Nb5B2As (space group Fmmm) was studied in DFT (r2SCAN), where its mean density of states in a window of roughly ±0.4 eV centred on E_F equals 0.277 states/eV per atom.
Within hybrid DFT (HSE06), Cr3Si-type Nb3Rh is found to have a mean density of states in a window of roughly ±0.4 eV centred on E_F of 0.560 states/eV per atom.
A neutral H interstitial in BaSrGa2Al2 (space group P4mm) (24-atom cell) was studied in DFT (r2SCAN), where its mean density of states in a window of roughly ±0.4 eV centred on E_F equals 0.281 states/eV per atom.
Within TM, Ag(Ti) in titanium monosulphide (TiS) (space group #194) (1 of 18 replaced) is found to have a mean density of states in a window of roughly ±0.4 eV centred on E_F of 0.660 states/eV per atom.
Ge5SiC (space group #44) was studied in hybrid DFT (HSE06), where its mean density of states in a window of roughly ±0.4 eV centred on E_F equals 0.056 states/eV per atom.
Within r2SCAN+SOC, Ga(Sn) in Rh3BSn (space group #140) (1 of 6 replaced) is found to have a mean density of states in a window of roughly ±0.4 eV centred on E_F of 0.498 states/eV per atom.
Ti3Ir2CoIn2Al (space group #38) was studied in DFT (LDA), where its mean density of states in a window of roughly ±0.4 eV centred on E_F equals 0.653 states/eV per atom, its spin polarization ratio near the Fermi energy equals 0.76 % and its highest spin magnetic moment among all atomic sites equals 0.252 μ_B.
Within DFT (PBEsol), Sb substituting for Se in Co3Se4 (space group I41/amd) (1 in 16) is found to have a mean density of states in a window of roughly ±0.4 eV centred on E_F of 0.685 states/eV per atom.